Computed values

Crystal, Space group, Case, Functional, Remark, Average DOS within approximately ±0.4 eV of the Fermi level [states/eV per atom]
LaZnHfAs3 (lanthanum zinc hafnium arsenide), "P21/m, monoclinic", "neutral La monovacancy (V_La), 24 atoms per supercell", DFT-HSE06, -, 0.248
intermetallic Mg2YIn3, "C2/m, monoclinic", -, DFT-PBEsol, -, 0.403
intermetallic Sr2Au4InSn3, "P-4m2, tetragonal", "substitutional Al impurity at the In site (Al_In), 1 of 4 replaced", r²SCAN+SOC, -, 0.374
D019 Ti3Sn, P63/mmc, "Pt substituting for Sn, 16.7% Pt", r²SCAN+SOC, "doubtful: the average over energy may be far from the value at the Fermi level itself, and can even change the other way", 1.107